DFT results

DFT (r2SCAN) predicts that H_O in a-InGaO (In:Ga = 2:1) (H attached to both Ga (1.86 Å) and In (1.89 Å), 2.55 Å from the closest O, charge state q = -1) (remark: a learned potential made the glass; this method's wavenumbers just missed their lab check) has a largest harmonic wavenumber of the hydrogen vibrations of 1420 1/cm and a Bader charge of H of -0.50 e. HSEsol predicts that the H–Ca complex (H_i–Ca_Y) in bixbyite Y2O3 (lowest formation energy configuration for each q) (remark: not checked against measurements) has a P_min (q = 0), lowest principal value of the elastic dipole tensor Pij (P > 0 for expansion) of 1.7 eV, a median of the three elastic dipole tensor eigenvalues for the defect with charge 0 (positive when the crystal tends to expand) of 3.5 eV and a largest principal value of the elastic dipole tensor in charge state 0 (positive for lattice expansion) of 6.3 eV. r2SCAN+rVV10 gives the band of the Si-O stretch of O bonded to La and Si (the higher in wavenumber of 2 such; one mode per cell) at the reacting site before the step La-O-H* + HfCl4 → La-O-HfCl3* + HCl (earlier: LaCp3 binds at O-H and loses Cp as CpH, then H2O replaces the grafted group's Cp with OH, releasing CpH (twice)) on α-cristobalite SiO2(101) surface with 4.9 single silanol groups per nm² (A_cell = 1.6 nm²) (remark: such values missed their lab check in r2SCAN+rVV10; other bonds also changed, which the equation doesn't show) a harmonic normal-mode frequency of 1084 1/cm and a harmonic wavenumber ν̃ of the deuterated analogue (D instead of H) of 1082 1/cm. DFT (r2SCAN) predicts that RhAl [#221] (fully relaxed (110)[001] shear deformation) (remark: this method missed its lab check; in r2SCAN an instability sets in before the peak) has an ideal shear strength τ_max (first peak of true stress vs. strain) of 17.9 GPa and a theoretical strength as a fraction of the shear modulus (τth/μ) of 0.145. RPBE predicts that Ru [Fm-3m] (in shear on (110) along [1-10], other stresses relaxed) has a Cauchy shear stress at 1.4% shear strain of 1.62 GPa, a Cauchy shear stress at 3.5% shear strain of 4.05 GPa, a Cauchy shear stress at 7% shear strain of 8.46 GPa and a Cauchy shear stress at 10.5% shear strain of 13.2 GPa. PBEsol on r2SCAN+rVV10 geometries gives a free-standing (001) film of 6 cation layers cut from antipolar orthorhombic (Pbca) ZrO2 (indexed on a 10.1 × 5.3 × 5.1 Å cell, bare, doped with 1 Si for Zr per 53 Å² cell, dopants in the second cation layer) (remark: not checked against measurements) a Si solution energy E_sol (α-cristobalite as source, monoclinic ZrO2 as by-product) of 0.645 eV per Si and a doping-induced change in the vacuum level difference (dopant-side surface minus opposite surface) of 0.90 eV. r2SCAN on r2SCAN+rVV10 geometries predicts that a surface Ta atom (bonded to 10 Ta, and to C of the adsorbate; level with the adsorbate-free surface's top heavy atom) beside the adsorbed product of the step Et* → CH2=CH2* + H* (earlier: Et is adsorbed alone) on pristine Ta(110) (adsorbed at an areal density of 0.81/nm²) (remark: the product may have lower forms) has an initial-state Bader charge of Ta (no core hole) of 0.20 e and a QTAIM charge of Ta in the presence of the core hole, including the hole's charge of -0.52 e. r2SCAN+rVV10 predicts that the ligand transfer O* + GeF4 → O-GeF3* + F*, which hands F to a top Mo atom (originally bonded to 6 O) on bare (010) surface of α-MoO3 (A = 1.29 nm² per surface cell) (remark: the slab may be too thin) has a fluorine-molybdenum distance in the transition-state geometry, for the bond that forms of 2.22 Å, a germanium-oxygen distance in the transition-state geometry, for the bond that forms of 1.92 Å, an interatomic Ge-F distance in the activated complex (bond cleaved by the reaction) of 1.89 Å and an ω_imag at the TS, lower bound on its absolute value of 61 1/cm.